Li3Na5O14Ti5 in P1
functional: DFT-r2SCAN
effective mass of holes in a direction inclined at 12° to [011]: 2.0 m_e
effective mass of holes at 2° to the a-axis: 4.5 m_e
effective mass of holes in a direction inclined at 9° to [01−1]: 26 m_e

HfIr in P21/m
functional: DFT-r2SCAN
cell volume per atom: 17.6 Å³/atom

La2YAu3 in Cmmm
functional: DFT-r2SCAN
L*: 80
color coordinate a*: -6
b*: 9
CIELAB chroma C*: 10

LaMgSi2Zn2 in P-3m1
functional: DFT-r2SCAN
5d orbital population per La atom (occupied states): 2.5
occupied La 5d band centre relative to E_F: -2.78 eV
4f orbital population per La atom (occupied states): 0.2
occupied La 4f band centre relative to E_F: -1.71 eV
3d orbital population per Zn atom (occupied states): 9.9
occupied Zn 3d band centre relative to E_F: -8.14 eV